Computed values

r²SCAN gives La2NCl [R-3m] (on the lattice of La2CCl) (remark: doubtful: two programs disagree under PBEsol) a ħω_p,c of 0.581 eV and a ρ0 × λ (∥ c) of 328.0 10⁻¹⁶ Ω m².

MACE-MPA-0 (machine-learned potential) predicts that rhombohedral ordered In0.4Sc0.2Al0.4N [#160] has a volume of 13.6 Å3/atom.